Simulation summary

compound, space group, case, method, remark, formation energy [eV]
Ge₁₁Si, "Pm, no. 6", "neutral silicon vacancy, Si-rich environment, 48 atoms per supercell", WC, doubtful: it includes the strain energy of another functional's geometry, 2.26